hexagonal Mo₃Re₂B₄C₃ [P6̄m2, No. 187] was studied in r²SCAN, where its net spin moment equals 0.0 μB per atom. rhombohedral MgTiNi₂Sb₂ [R3m, No. 160] was studied in GGA-PBE, where its net spin moment equals 0.0 μB per atom. hexagonal ScPd₂B [P6₂22, No. 180] was studied in r²SCAN, where its net spin moment equals 0.0 μB per atom. Within r²SCAN, hexagonal YbMgSn [P6̄2m, No. 189] is found to have a net spin moment of 0.0 μB per atom. Within r²SCAN, tetragonal MnZnSn [P4/nmm, No. 129] is found to have a net spin moment of 0.0 μB per atom. monoclinic MnCrF₆ [C2/c, No. 15] was studied in r2SCAN+U (remark: the magnetic order is undecided), where its net spin moment equals 0.0 μB per atom. Sr3V2Re2O12 [P4mm] was studied in r2SCAN+U, where its net spin moment equals 0.0 μB per atom. tetragonal SrRh₂B₂ [I4/mmm, No. 139] was studied in r²SCAN, where its net spin moment equals 0.0 μB per atom.